{"compound": "Eu₂RuH₆ (europium ruthenium hydride)", "space_group": "Fm3̄m, #225", "method": "DFT (PBEsol)", "energy to promote an f electron to empty band states (Hubbard-I limit) [eV]": 1.3}
{"compound": "EuMn₂AsN", "space_group": "Cmcm, #63", "method": "DFT (PBEsol)", "energy to promote an f electron to empty band states (Hubbard-I limit) [eV]": 0.0}
{"compound": "Dy2O2(CN2)", "space_group": "P-3m1", "method": "DFT (PBEsol)", "energy to promote an f electron to empty band states (Hubbard-I limit) [eV]": 5.6}